clean NiSi(010) (Pnma setting, b the shortest axis), surface Ni atom (bonded to 4 Si, and to C and Zn of the adsorbate; 0.2 Å above the adsorbate-free surface's top heavy atom) beside reacted ZnMe2 (split into CH3Zn (on Ni and Si) and CH3 (on Si)), adsorbed at a surface density of 0.89 × 10¹⁴ per cm² by r2SCAN ΔSCF on r2SCAN+rVV10 geometries (remark: its lab check passed, but had no case like this; the thin slab distorts; the surface is metastable, as it has a lower form; other products may be lower) -> core-level Ni 2p3/2 binding-energy shift (relative to the substrate's own line) -0.79 eV, initial-state part of the Ni 2p3/2 shift (relative to the substrate's own line) -0.77 eV, final-state (screening) part of the Ni 2p3/2 shift (relative to the substrate's own line) -0.02 eV